Crystal & Symmetry & Case & lab value & Method & Remark & Result \\
\hline
Nb$_{2}$Ga$_{3}$ intermetallic & P4/m & - & - & r²SCAN & - & shear modulus 59 GPa; Young's modulus 155 GPa \\
As$_{2}$S$_{5}$ (arsenic pentasulfide) & Fdd2 & (011) slab & - & r2SCAN+rVV10 & may be polar & surface energy 0.14 J/m2 \\
magnesium zinc sulfide (MgZn$_{4}$S$_{5}$) & P3m1 & - & - & r²SCAN & - & density 3.67 g/cm³; energy above competing phases 16 meV/atom; cohesive energy 3.33 eV/atom \\
Cd$_{4}$Te$_{3}$S & P3m1 & (11$\bar{2}$0) slab & - & r2SCAN+rVV10 & - & surface energy 0.31 J/m2 \\
magnesium beryllium telluride (MgBeTe$_{2}$) & I$\bar{4}$2d & - & - & derived from AMSET without the carriers' screening of phonons (r2SCAN's bands fitted to HSE06's, with spin-orbit coupling), and from the phonons' Boltzmann equation (r2SCAN+rVV10) & - & peak figure of merit with electrons at 600 K for the lattice scaled from 300 K 0.057 \\
orthorhombic triiron boride & Pnma & (101) slab & - & r²SCAN & - & surface energy 2.67 J/m2 \\
Sr2Rh2Cu15 & R-3m & - & - & r²SCAN & - & shear modulus 50 GPa; Young's modulus 129 GPa \\
neodymium gallium oxide (Nd$_{3}$GaO$_{6}$) & Cmc2$_{1}$ & - & - & r²SCAN & - & density 6.65 g/cm³; energy above competing phases -20 meV/atom \\
LaCu2Sb2 & Cmcm & (131) surface & - & r2SCAN+rVV10 & - & surface energy 0.97 J/m2 \\
Mg3TeO6 & R-3 & - & density = 4.45 g/cm³ (single crystal, X-ray density, X-ray diffraction) & r2SCAN+rVV10 & - & density 4.50 g/cm³; energy above competing phases -46 meV/atom; cohesive energy 4.90 eV/atom \\
zirconium niobium nitride (ZrNbN$_{2}$) & R$\bar{3}$m & - & - & r²SCAN & - & magnetic moment 0.00 μB/atom \\
Mn3Ga2Al2 & I4/mmm & - & - & r²SCAN & - & volume 14.3 Å³/atom \\
BaGeTeO$_{6}$ & P$\bar{6}$c2 & (10$\bar{1}$3) slab & - & r2SCAN+rVV10 & - & surface energy 1.12 J/m2 \\
Bi2OSe2 & P4/nmm & - & - & Boltzmann equation in r2SCAN+rVV10 & - & share of the lattice thermal conductivity that is tunnelling between modes at 300 K by the Boltzmann equation in r2SCAN 10.00 %; mean width of the phonons, as a share of their frequency, at 300 K by the Boltzmann equation in r2SCAN 5.70 %; mean lattice thermal conductivity at 300 K by the Boltzmann equation in r2SCAN 1.84 W/(m K) \\
Sr4V4O11 & Cmmm & - & - & r²SCAN & - & magnetic moment 0.00 μB/atom \\
MgAg2 & Cmcm & (110) surface & - & r²SCAN & - & work function 3.73 eV \\
Cu2CdSnTe2Se2 & C2 & - & - & HSE06 & - & magnetic moment 0.00 μB/atom \\
cesium lutetium cadmium telluride (CsLuCdTe$_{3}$) & Cmcm & (010) slab & - & r²SCAN & may be polar & surface energy 0.54 J/m2 \\
GaAlN2 & P3m1 & - & - & r2SCAN+rVV10 with independent particles and HSE06's gap, at long wavelengths & - & long-wave birefringence by independent particles 0.035; long-wave refractive index by independent particles 2.10 \\
Ni$_{2}$GeO$_{4}$ (nickel germanate) & Fd$\bar{3}$m & temperature: 300, mass of: Ge, mass: 28.1 & - & Boltzmann equation in r2SCAN+U, with Ge's mass set to 28.1 & without scattering by spins & mean lattice thermal conductivity at 300 K by the Boltzmann equation in r2SCAN+U, with one element's mass changed 33.36 W/(m K); lattice thermal conductivity in its best direction at 300 K by the Boltzmann equation in r2SCAN+U, with one element's mass changed 33.36 W/(m K); lattice thermal conductivity in its worst direction at 300 K by the Boltzmann equation in r2SCAN+U, with one element's mass changed 33.36 W/(m K); ratio of the best direction's lattice thermal conductivity to the worst's at 300 K by the Boltzmann equation in r2SCAN+U, with one element's mass changed 1.00; mean lattice thermal conductivity with one isotope of each element at 300 K by the Boltzmann equation in r2SCAN+U, with one element's mass changed 34.28 W/(m K); lattice thermal conductivity along a at 300 K by the Boltzmann equation in r2SCAN+U, with one element's mass changed 33.36 W/(m K) \\
Sc$_{3}$NiSn$_{2}$ intermetallic & Pnma & - & - & r2SCAN+rVV10 & - & density 5.70 g/cm³; energy above competing phases 43 meV/atom; cohesive energy 4.76 eV/atom; states at Fermi level 0.40 per eV per atom \\
SrCaSn intermetallic & Pnma & - & - & r2SCAN+rVV10 & - & lattice thermal conductivity in its best direction at 300 K by the Boltzmann equation in r2SCAN 2.44 W/(m K) \\
Sc$_{2}$MgZn$_{3}$ intermetallic & P4/mmm & spin-orbit: if heavy & - & anisotropic Eliashberg theory in r2SCAN & - & superconducting temperature by anisotropic Eliashberg theory in r2SCAN, with any correction for spin-orbit coupling 0.0 K \\
Zn$_{2}$TeS & P$\bar{4}$m2 & (110) slab & - & r2SCAN+rVV10 & - & surface energy 0.56 J/m2 \\
Li$_{5}$CuAl$_{2}$ intermetallic & R3m & spin-orbit: if heavy & - & r2SCAN with the coupling to phonons & - & Sommerfeld coefficient γ in r2SCAN, with any correction for spin-orbit coupling 10.28 mJ/(mol K²) \\
Bi$_{2}$O$_{2}$S (bismuth oxysulfide) & Pnnm & - & - & r²SCAN & - & density 8.87 g/cm³; energy above competing phases -29 meV/atom; cohesive energy 3.68 eV/atom \\
tungsten nickel boride (W$_{2}$NiB$_{2}$) & Immm & - & - & r²SCAN & - & resistivity times mean free path 17.7 10⁻¹⁶ Ω m²; resistivity times mean free path, along the best axis 17.4 10⁻¹⁶ Ω m²; resistivity times mean free path, along the worst axis 18.2 10⁻¹⁶ Ω m²; spin polarisation of the current, negative for the minority spin 0.00 % \\
Te$_{2}$BrCl & C2/m & - & - & r2SCAN+rVV10 & - & magnetic moment 0.00 μB/atom \\
magnesium mercury telluride (MgHg$_{2}$Te$_{3}$) & Cc & - & - & r²SCAN & - & formation energy -0.48 eV/atom \\
LaGeSbO6 & P312 & - & - & r²SCAN & - & shear modulus 64 GPa; Young's modulus 169 GPa \\
Ga$_{4}$CdAs$_{4}$S & I$\bar{4}$ & - & - & G0W0 from r2SCAN (with r2SCAN's spin-orbit coupling added) & - & theoretical least direct gap by G0W0 with spin-orbit coupling 1.31 eV; theoretical excess of the least direct gap over the band gap by G0W0 with spin-orbit coupling 0.00 eV \\
TaW2 & Fmmm & - & - & r²SCAN & - & magnetic moment 0.00 μB/atom \\